Task: estimate the DFT-r2SCAN result for an O atom (bonded to 2 In, 1 Ga and 1 Zn; 2.60 Å from the defect) at an O vacancy (charge +2; the missing O was bonded to 2 In and 2 Zn; nearest metals In at 2.4 Å, Zn at 2.4 Å, Zn at 2.5 Å, In at 2.7 Å and Ga at 3.4 Å) in a-InGaZnO$_4$ at a low density of 5.24 g/cm³ (remark: such values missed their lab check; a learned potential made the glass).
Answer: ¹⁷O QCC (C_Q) -1.93 MHz and asymmetry η$_Q$ of the quadrupole coupling tensor 0.07